DFT results

| compound | symmetry | case | theory | remark | result |
|---|---|---|---|---|---|
| non-crystalline SiO2 | - | one CH4 molecule, at one cell's lowest site, centred 3 Å from the nearest atom of the undisturbed glass, closest contact H to O 2.44 Å, at rest | r²SCAN+rVV10 | a learned potential made the glass | rigid-host harmonic frequency ω of guest mode 7 (in descending order of frequency) 1320 cm⁻¹; rigid-host harmonic frequency ω of guest mode 8 (in descending order of frequency) 1320 cm⁻¹; rigid-host harmonic frequency ω of guest mode 9 (in descending order of frequency) 1310 cm⁻¹; rigid-host harmonic frequency ω of guest mode 10 (in descending order of frequency) 310 cm⁻¹; rigid-host harmonic frequency ω of guest mode 11 (in descending order of frequency) 190 cm⁻¹; rigid-host harmonic frequency ω of guest mode 12 (in descending order of frequency) 180 cm⁻¹ |
| alpha-Al2O3 | - | pair made of C at the Al position and a vacancy on the Al sublattice, charge 0, spin 1, about C1 symmetry, nucleus: Al with 6 O at 1.89 to 1.95 Å, part of the defect, 3.71 Å from the atom with the most spin | r²SCAN on HSE06 geometries | the ground state is unsure | aluminum-27 nuclear quadrupole coupling eQV_zz/h 3.48 MHz; net spin within the atom's Voronoi cell 0.000 electrons |
| monoclinic HfO2 | P2_1/c, No. 14 | C at the O position, on the O site with 3 Hf neighbours at a mean 2.08 Å, net spin 0 μB at charge +4 and 1 μB at charge +3, in a metastable form at charge +3 | r2SCAN meta-GGA | it has rearranged away from the named sites | offset ΔQ of the potential energy curve minima for charge states +4 and +3 2.55 amu^½ Å; max. atomic displacement, +4/+3 0.17 Å |
| Sb in place of one Mo atom 2.3 Å below the stepped Mo(321) surface | - | - | r²SCAN+rVV10 on rescaled rev-vdW-DF2 geometries | the same calculation in rev-vdW-DF2 missed its lab check on pure metals | substitution energy of Sb for Mo (Sb referenced to gas-phase SbH3 minus 3/2 H2, Mo to solid Mo) -0.40 eV; energy of the impurity at this site relative to the same kind of site 4.0 Å deep (negative means more stable here) 0.21 eV |
| second intermediate in the aqueous cleavage of the Si-N bond of Si(OH)3-NH2 (a cluster model of silicon nitride) by F⁻ | - | 1 further explicit water, etchant at 1 mol/L, associative path; at this point: adduct | B3LYP-D4/C-PCM | - | Si–N distance to the leaving group 1.974 Å; internuclear separation R(Si–F) of the new bond 1.724 Å; angle between the newly formed bond and the leaving-group bond 176 degrees |
| amorphous InGaZnO4 with 6.9 OH per nm² | - | F atom (in F5W; bonded to W, and to Ga of the surface) of the adsorbed product of the step O-H* + WF6 → O-WF5* + HF, coverage 0.86 per nm² | r²SCAN ΔSCF on r²SCAN+rVV10 geometries | its lab check passed, but had no case like this; one small patch, and a learned potential made the glass; the surface is metastable, as it has a lower form; the product may have lower forms | F 1s core-electron binding energy (CEBE) from the adsorbate-free substrate's vacuum level on a scale anchored to one measured line 690.46 eV |
| amorphous In-Ga-Zn-O (In:Ga:Zn = 2:1:1) | - | In atom (bonded to 6 O; 3.24 Å from the defect) at interstitial H (charge +1; as a hydroxyl; nearest metals Zn at 2.5 Å, In at 2.5 Å, In at 2.6 Å, Ga at 2.7 Å and In at 3.1 Å) | r2SCAN meta-GGA | not checked against measurements; a learned potential made the glass; without the cell's charged background, about 0.2 eV higher per unit of positive charge; with the core hole its sign may differ | initial-state In 1s core-level binding energy shift relative to the In average in the defect-free film -0.04 eV; initial-state In 1s core-level binding energy shift relative to the same atom in the defect-free structure 0.14 eV |
| e + SnCl2(THF) → SnCl2⁻ + THF (dissociative attachment, gas phase) | - | thf: tetrahydrofuran | ωB97M-V//ωB97X-D3(BJ) | not checked against measurements | thermodynamic threshold (T = 0 K) -0.70 eV |
| β-Si3N4(0001) with 6.0 Si-H and 6.0 NH per nm² | - | reaction N-H* + HfCl4 → N-HfCl3* + HCl, 1.50 nm² cell | r²SCAN+rVV10 | - | d_TS(H–Cl) of the bond formed in the reaction 1.45 Å; d_TS(Hf–N) of the bond formed in the reaction 2.23 Å; d_TS(N–H) of the bond cleaved in the reaction 1.67 Å; lower bound on the imaginary frequency of the transition state 564 cm⁻¹ |
| clean Cu(111) | - | reaction [C4H10N]* + Hf(NMe2)4 → NMe2* + [C4H10N]Hf(NMe2)3 (Hf(NMe2)4 = tetrakis(dimethylamido)hafnium) at a full inhibitor layer of butylamine (bound by BuNH2 → C4H10N* + ½ H2; 6.1 per nm²), less one molecule per cell,, 1.48 nm² cell, gas at 10 Pa | transition-state theory on optB88-vdW//r²SCAN+rVV10 | not checked against measurements; a higher saddle may lie on the way; an inhibitor lifts off the surface, over an unknown barrier; from a constrained structure, not a true saddle; includes a rearrangement of the surface; the top may be a constrained point on the way into the layer; with estimated vibrations | Arrhenius activation energy of the reaction from the adsorbed state at 250 °C 1.71 eV; common logarithm of the forward reaction rate coefficient (per second, from the adsorbed state) at 250 °C -6.5; common logarithm of the rate coefficient for the reverse process (per second) at 250 °C 7.2; log10 of the reaction probability per surface collision at 250 °C -18.4 |
| single Ir adatom at a B-type step on Ir(111) with Cu in every other edge site | - | - | transition-state theory on PBEsol with r²SCAN+rVV10's prefactor | the same calculation in r2SCAN+rVV10 missed its lab check on barriers; the adatom is metastable, as it's lower once it enters or rearranges the surface; the added element's arrangement is assumed | adatom jump rate per path on the terrace at 25 °C 69000 s⁻¹; adatom jump rate per path on the terrace at 100 °C 2.3e+06 s⁻¹; adatom jump rate per path on the terrace at 250 °C 1.2e+08 s⁻¹; adatom jump rate per path on the terrace at 400 °C 1.1e+09 s⁻¹ |
| dissociation of adsorbed HN(CH3)2 into adsorbed N(CH3)2 and H on Mo/N-terminated β-Mo2N(001) | - | - | r²SCAN+rVV10//rev-vdW-DF2 | not checked against measurements | reaction energy with each species adsorbed separately -0.07 eV |
| the gas-phase reaction HfF4(SMe2) → HfF4 + Me2S | - | - | CCSD(T)//PBE0-D3(BJ) | not checked against measurements | bond dissociation energy at 298 K (as an enthalpy) 72.3 kJ mol⁻¹ |
| cation-deficient wurtzite Al0.75Sc0.25N with 2.08% of cation sites vacant to compensate Zr on 6.25% of cation sites | - | (0001) film at +3% biaxial strain, one quasi-random Al32Sc12Zr3N48 cell, single domain | DFT-LDA | not checked against measurements | stiffness tensor element c11 283 GPa; stiffness tensor element c12 148 GPa; stiffness tensor element c13 138 GPa; stiffness tensor element c33 122 GPa; stiffness tensor element c44 128 GPa |
| (010)-oriented β-Ga2O3 with a hydroxylated surface (terminal OH: 5.8 × 10¹⁴ cm⁻², bridging OH: 5.8 × 10¹⁴ cm⁻²) | - | surface Ga atom (bonded to 6 O; 3.2 Å below the surface's top heavy atom; one of 4 alike) | r²SCAN+rVV10 | - | shortest Ga–O bond length 1.93 Å; longest Ga-O bond distance 2.09 Å |
| gas-phase dissociation ZnMe(NHMe) → ZnMe + NHMe | - | - | r²SCAN-D4//ωB97X-D3(BJ) | not checked against measurements | D_0 3.03 eV |
| dissociation step *CCO → *CO + *C on the (10-11) facet of Ru | - | - | harmonic transition-state theory on optB88-vdW//rev-vdW-DF2 | the same calculation in rev-vdW-DF2 missed its lab check on barriers | log10(k_f/s⁻¹) at 200 °C 6.8; log10(k_f/s⁻¹) at 300 °C 7.8; log10(k_f/s⁻¹) at 400 °C 8.6; base-10 logarithm of the per-site reverse rate constant in s⁻¹ at 300 °C and unit coverages 0.2 |
| L10 CuAu | P4/mmm, No. 123 | r2SCAN structure | r²SCAN + Boltzmann transport with a constant mean free path | this method missed its lab check; the lattice has imaginary phonons at 295 K in one or more functionals | apparent charge-carrier density from the modulus of the mean Hall constant at 295 K 10.9 ×10²² cm⁻³; Hall mobility per nm of mean free path at 295 K 0.722 cm²/Vs |
| bare (100) face of TiN | - | MoO2Br2 adsorbed on a full inhibitor layer of acetylacetone (enol) (bound by Hacac → C5H7O2* + ½ H2; 3.4 per nm²), less one molecule per cell,, 1.78 nm² cell | r²SCAN+rVV10 | not checked against measurements; the adsorbed precursor is ionized, so this holds only at about one per cell | adsorption energy of the intact molecule, negative when bound -1.18 eV |
| ion-pair production in the gas phase (e + SiH2(NiPr2) → SiH(NiPr2)⁺ + H⁻ + e) | - | - | r²SCAN-D4//ωB97X-D3(BJ) | not checked against measurements | thermodynamic threshold (T = 0 K) 9.08 eV |
| gas-phase DEA channel SiF3(OH) + e⁻ → SiF3 + OH⁻ | - | - | ωB97M-V//ωB97X-D3(BJ) | not checked against measurements | thermodynamic threshold (T = 0 K) 4.26 eV |
| CHOH(a) → COH(a) + H(a) on the Si-terminated (111) face of NiSi2 | - | - | r²SCAN+rVV10//rev-vdW-DF2 | not checked against measurements | reaction energy with each species adsorbed separately 0.72 eV |
| Hf0.5Zr0.5O2:Gd (Pca2₁, 6.25% cation-site substitution, 1.56% of O sites vacant for charge balance) | - | (001) film at +1% biaxial strain, one quasi-random Hf15Zr15Gd2O63 cell, uniform polarization reversal with oxygen crossing the cation planes, through Pbcm | r²SCAN+rVV10 | not checked against measurements | transition-state energy for polarization switching, relative to the initial polar state 147.1 meV per formula unit; energy difference between the reversed and initial states at fixed dopant positions 4.5 meV per formula unit; c-axis spontaneous polarization, half the polarization change on switching 67.2 μC/cm2 |
| cubic Ta | Im-3m, No. 229 | Sn on Ta's site at the 1/2⟨111⟩ edge dislocation, Burgers vector 1/2⟨111⟩, line along ⟨112⟩, glide plane (110), one defect per 8.0 Å of line | DFT (PBEsol) | the same calculation in r2SCAN missed its lab check | defect–dislocation binding energy, positive for attraction 0.20 eV |
| hydrogenated amorphous silicon, with 10% H (modelled as H12Si108) | - | reaction Si-Si + HF → Si-F + H-Si of one molecule with one Si-Si bond, mean over 2 typical bonds | PBE0-D3(BJ) on r²SCAN+rVV10 geometries | barely checked against measurements; a learned potential made the glass; some cells of the glass have a lower form; probably about 0.2 eV too low, to judge by coupled cluster on molecules; many such bonds gave no path | transition-state energy relative to the gas-phase molecule and pristine glass 1.63 eV |
| amorphous In-Zn oxide (In:Zn = 1:3) | - | O atom (bonded to 1 In and 3 Zn at 1.95 to 2.09 Å), defect-free, quenched sample 2 | r²SCAN with semicore states | such values missed their lab check; a learned potential made the glass | nuclear quadrupole coupling constant C_Q of ¹⁷O -1.74 MHz |
| the reaction TiI4* + SiH3* → TiI3* + SiH3I* on Si-terminated C49-TiSi2(021) (axes a < c < b) | - | - | rev-vdW-DF2 | this method puts whole depositions too far uphill; the surface itself rearranges | reaction energy with each species adsorbed separately 0.93 eV |
| α-quartz GeO2 | - | vacancy on the Ge sublattice, charge -3, spin 1/2, about C1 symmetry, nucleus: Ge with 4 O at 1.73 to 1.77 Å, 1.77 Å from the atom with the most spin | DD-PBE0 on HSE06 geometries | this charge is never the stable one | ⁷³Ge quadrupolar coupling constant 9.94 MHz; net spin within the atom's Voronoi cell -0.007 electrons |
| single Mo adatom on Co(0001) with Sn in a quarter of its top layer | - | - | transition-state theory on RPBE | not checked against measurements; the adatom is metastable, as it's lower once it enters or rearranges the surface; the added element's arrangement is assumed; the prefactor is assumed, and may be tenfold off | exchange frequency per pathway with a surface atom at 25 °C 4.1e-10 s⁻¹; exchange frequency per pathway with a surface atom at 100 °C 9.6e-06 s⁻¹; exchange frequency per pathway with a surface atom at 250 °C 0.91 s⁻¹; exchange frequency per pathway with a surface atom at 400 °C 520 s⁻¹ |
| cubic Al | Fm-3m, No. 225 | cleavage through a sheet of interstitial H in the (111) plane, 7.26 H per nm² or 1 per 2 primitive cells of the plane, neutral cell, cut between atomic planes 2.30 Å apart | PBEsol on rescaled r²SCAN geometries | not checked against measurements | relaxed cleavage energy (sum over both faces) 1.365 J m⁻² |
| aqueous conversion of [Ni(C6H15NO3)(H2O)2]²⁺ (octahedral, triplet, ligand bound by 3 alcohol OH and 1 amine N, protonated at coordinated alcohol O ×3) to [Ni(C6H15NO3)(H2O)3]²⁺ (octahedral, triplet, ligand bound by 2 alcohol OH and 1 amine N, protonated at alcohol O and coordinated alcohol O ×2) | - | balanced by liquid water; ligand, in any protonation state: triethanolamine | r²SCAN-D4/SMD//B3LYP-D4 with no outer waters | not checked against measurements | standard free energy change ΔG° at 25 °C 4.7 kJ mol⁻¹ |
| Si27C18O45H54 supercell representing low-k OSG (SiCOH) with 2 terminal methyls per 3 Si | - | one N2 molecule, at one cell's bottleneck, centred 1.83 Å from the nearest atom of the undisturbed glass, closest contact N to H 2.52 Å | rev-vdW-DF2 on r²SCAN+rVV10 geometries | not checked against measurements; the glass is a bond-switching model; one of the path's saddles is unconfirmed, so the barrier may be too low; the top is approximate, as no saddle converged | permeation barrier (highest point on the lowest-barrier path through the glass, relative to the free gas) 0.33 eV; energy barrier for diffusion along the easiest path through the glass (highest point minus lowest-energy site) 0.56 eV |